DFT results

Crystal; Method; Remark; Vacuum WF of the gate electrode with the dielectric removed [eV]; Work per unit area to separate the interface without relaxation [J/m2]
crystalline MoAlN2/amorphous ZrO2 interface; r2SCAN meta-GGA; a learned potential made the glass; 2.958; 2.861